Calculated properties

At the isotropic Eliashberg theory in r2SCAN level, CrRu5B12 (space group P-6m2) (spin-orbit: if heavy) shows a superconducting temperature by isotropic Eliashberg theory in r2SCAN, with any correction for spin-orbit coupling of 0.0 K.
At the isotropic Eliashberg theory in r2SCAN level, V2RuSi (space group #28) (spin-orbit: if heavy) shows a superconducting temperature by isotropic Eliashberg theory in r2SCAN, with any correction for spin-orbit coupling of 0.8 K.
According to Eliashberg theory (on r2SCAN's linear response, with PBEsol's spin-orbit correction), Hf4TaMo7 (space group #166) (spin-orbit: if heavy) has a superconducting temperature by isotropic Eliashberg theory in r2SCAN, with any correction for spin-orbit coupling of 0.0 K, a superconducting temperature by anisotropic Eliashberg theory in r2SCAN, with any correction for spin-orbit coupling of 0.0 K, an electron-phonon coupling λ in r2SCAN, with any correction for spin-orbit coupling of 0.28, a logarithmic mean energy of the phonons that couple in r2SCAN, with any correction for spin-orbit coupling of 17.8 meV, a Sommerfeld coefficient γ in r2SCAN, with any correction for spin-orbit coupling of 18.14 mJ/(mol K²) and a product of λ and the phonons' mean square energy of 116 meV².
According to isotropic Eliashberg theory in r2SCAN, Nb2MoSe (space group #129) (spin-orbit: if heavy) has a superconducting temperature by isotropic Eliashberg theory in r2SCAN, with any correction for spin-orbit coupling of 9.6 K.
At the Eliashberg theory (on r2SCAN's linear response, with PBEsol's spin-orbit correction) level, LuZrHgIn5 (space group #123) (spin-orbit: if heavy) shows a superconducting temperature by isotropic Eliashberg theory in r2SCAN, with any correction for spin-orbit coupling of 1.0 K, a superconducting temperature by anisotropic Eliashberg theory in r2SCAN, with any correction for spin-orbit coupling of 1.0 K, an electron-phonon coupling λ in r2SCAN, with any correction for spin-orbit coupling of 0.53, a logarithmic mean energy of the phonons that couple in r2SCAN, with any correction for spin-orbit coupling of 9.8 meV, a Sommerfeld coefficient γ in r2SCAN, with any correction for spin-orbit coupling of 12.60 mJ/(mol K²) and a London penetration depth without defects in r2SCAN, with any correction for spin-orbit coupling of 48 nm.
According to isotropic Eliashberg theory in r2SCAN, Y3CO (space group #12) (spin-orbit: if heavy) has a superconducting temperature by isotropic Eliashberg theory in r2SCAN, with any correction for spin-orbit coupling of 0.3 K.
At the isotropic Eliashberg theory in r2SCAN level, omega-Zr (space group P6/mmm) shows a superconducting temperature by isotropic Eliashberg theory in r2SCAN, with any correction for spin-orbit coupling of 2.0 K.
According to isotropic Eliashberg theory in r2SCAN, Nb3C (space group #59) has a superconducting temperature by isotropic Eliashberg theory in r2SCAN, with any correction for spin-orbit coupling of 0.2 K.